According to r2SCAN, Rb3MnO3 (P2_1/c) has a bulk modulus of 39 GPa.
According to r2SCAN, half-Heusler yttrium platinum bismuthide has a shear modulus of 46 GPa and a Young's modulus of 120 GPa.
According to r2SCANh, Mg3Hg2Se5 (C2) (remark: without LO-TO splitting) has a top optical phonon of 291 cm⁻¹.
At the r2SCAN level, LiV3O8 (lithium trivanadate) (P2_1/m) shows a density of 3.55 g/cm³, an energy above competing phases of -3 meV/atom and a cohesive energy of 5.70 eV/atom.
At the HSE06 level, Pb3O4 (Pbam) shows an energy of formation of -0.91 eV per atom. Experimentally, Pb3O4 (red lead, P42/mbc) has a formation enthalpy of -171.7 kcal/mol (298 K).
According to r2SCAN+U, RbV(HPO3)2 (Cmc2_1) has a shear modulus of 28 GPa and a Young's modulus of 70 GPa.
According to r2SCAN, GaZr3N2 (P63/mmc) has a resistivity at 300 K of a square wire 8 nm wide in r2SCAN, with any correction for spin-orbit coupling of 86.7 μΩ cm, a Drude lifetime of the electrons at 300 K in r2SCAN, with any correction for spin-orbit coupling of 7.8 fs, a phonon-limited resistivity at 77 K by Ziman's formula in r2SCAN, with any correction for spin-orbit coupling of 7.64 μΩ cm, a plasma energy in r2SCAN, with any correction for spin-orbit coupling of 3.04 eV, a rise of the phonon-limited resistivity with temperature at 300 K in r2SCAN, with any correction for spin-orbit coupling of 0.408 % per K and a ratio of the highest to the lowest resistivity by direction in r2SCAN, with any correction for spin-orbit coupling of 1.03.
At the r2SCAN level, ScHfSn (P4/nmm) shows a width of the hyperbolic range of photon energy of 0.00 eV, a chroma C* of 3, a lightness L* of 79, a redness a* of 0.00, a yellowness b* of 3 and a least plasma energy over polarisations of 1.63 eV.
At the HSE06 level, Bi3InSe6 (R3m) shows a theoretical least direct gap of 0.97 eV.
At the LDA level, MnP-type chromium phosphide shows an energy of formation of -0.68 eV per atom. Experimentally, CrP (Pnma) has a formation enthalpy of -106.7 kJ/mol, or -0.5529 eV/atom (298 K, relative to red phosphorus).
At the r2SCAN+rVV10 level, Zr3TiO8 (Fmm2) shows a theoretical least direct gap of 3.94 eV.
According to r2SCAN with independent particles and HSE06's gap, at long wavelengths, Ba3Si2As4 (C2/c) has a long-wave birefringence by independent particles of 0.199 and a long-wave refractive index by independent particles of 2.95.